First-principles data

Compound, Space group, Theory, Remark, Formation energy [eV/atom]
As3O4I, "P4/mmm, tetragonal", HSE06, doubtful: it includes the strain energy of another functional's geometry, -0.55
MgCd3S4, "P-4m2, tetragonal", GGA-PBEsol, -, -0.82
TiRhCu2, "P4/nmm, tetragonal", HSE06, -, -0.40
AlB4P3As2, R3m, PET-OMAD-S (machine-learned potential), -, -0.18